Calculated properties

- CdSiAsP (space group I212121): DFT (PBEsol) harmonic mean of the directional hole effective masses 0.196 m_e, maximum zone-centre vibrational frequency of the computational cell 458.0 cm^-1, alloy formation enthalpy from the I-42d parent compounds CdSiP2 and CdSiAs2 6.329 meV per atom
- calcium nitride fluoride (Ca2NF) (space group Fd-3m): DFT (PBEsol) (remark: doubtful) harmonic mean of the directional hole effective masses 2.910 m_e
- WSTe (space group Pm): mTASK harmonic mean of the directional hole effective masses 1.298 m_e
- Zr2HfCa3N6 (space group C2/m): DFT (PBEsol) harmonic mean of the directional hole effective masses 0.387 m_e, GH 134.7 GPa, polycrystalline Young's modulus (Hill) 322.3 GPa, Hill-averaged Poisson ratio 0.196, polycrystalline P-wave velocity 7.671 km s⁻¹
- SbSeCl (space group R-3m), two-dimensional crystal, 1 layer thick: r2SCAN+D4 harmonic mean of the directional hole effective masses 0.958 m_e
- RbKCdSn (space group Amm2): DFT (r2SCAN) (remark: doubtful: the gap is so narrow that the bands may be inverted) harmonic mean of the directional hole effective masses 0.784 m_e
- In2Ga4TeS3Se2 (space group Cm): r2SCAN+D3(BJ) harmonic mean of the directional hole effective masses 0.837 m_e, alloy formation enthalpy from the Cm parent compounds InGa2Te2Se and InGa2S2Se 11.75 meV per atom
- Zn3MgS2TeSe (space group Pm): hybrid DFT (HSE06) harmonic mean of the directional hole effective masses 0.365 m_e
- HgNaSe (space group C2/m): DFT (r2SCAN) harmonic mean of the directional hole effective masses 0.571 m_e
- ordered Si0.25Ge0.75S2 (space group I-42m): rev-vdW-DF2 harmonic mean of the directional hole effective masses 1.132 m_e, GH 18.14 GPa, polycrystalline Young's modulus (Hill) 46.03 GPa, maximum zone-centre vibrational frequency of the computational cell 558.9 cm^-1, alloy formation enthalpy from the P42/nmc parent compounds GeS2 and SiS2 0.017 meV per atom, Hill-averaged Poisson ratio 0.269
- Mg2Ga2S5 (space group P-3m1), sheet, 2 layers: rVV10 harmonic mean of the directional hole effective masses 0.584 m_e
- Ca4AlGa3As4O4 (space group Cm): DFT (PBEsol) harmonic mean of the directional hole effective masses 0.226 m_e, alloy formation enthalpy from the P63mc parent compounds CaAlAsO and CaGaAsO 0.913 meV per atom
- ordered Hg0.5Zn0.5S (space group Pmn21): hybrid DFT (HSE06) (remark: doubtful) harmonic mean of the directional hole effective masses 0.365 m_e
- Pb2KC2O6F (space group P63/mmc), two-dimensional crystal, 1 layer thick: TASK harmonic mean of the directional hole effective masses 2.115 m_e
- Ga4Li4S4TeSe3 (space group P1): DFT (PBEsol) harmonic mean of the directional hole effective masses 0.543 m_e, alloy formation enthalpy from the Cc parent compounds LiGaSTe and LiGaSSe 4.205 meV per atom
- AuCuRb2Br6 (space group I4/mmm): DFT (PBEsol) harmonic mean of the directional hole effective masses 0.223 m_e